Formula & Space group & Case & Theory & Theoretical E$_{gap}$ [eV] \\
\hline
potassium zinc phosphide KZnP & - & film with its surfaces parallel to the (11$\bar{2}$0) planes, about 10 Å thick (on the ordered crystal's own axes), with Cs for the outermost K & hybrid DFT (HSE06) & 1.90 \\
intermetallic Co$_2$Pt & No. 62 & - & hybrid DFT (HSE06) & 0.00 \\
LuFe4Ge2 & P42/mnm & (100) surface, 10.5 Å film & HSE12 & 0.00 \\
(100)-oriented intermetallic ZrIrCu surface & No. 63 & 8.4 Å film & r²SCAN+SOC & 0.00 \\
(110)-oriented intermetallic RhPdZnAl surface & No. 99 & 4.3 Å film & hybrid DFT (HSE06) & 0.00 \\
indium tantalum oxide InTaO$_4$ & No. 12 & - & vdW-DF-cx & 3.53 \\
Mo$_2$WSSe$_5$ & No. 8 & - & hybrid DFT (HSE06) & 1.45 \\
(110)-oriented intermetallic IrCo$_2$Al surface & No. 123 & 3.7 Å film & hybrid DFT (HSE06) & 0.00 \\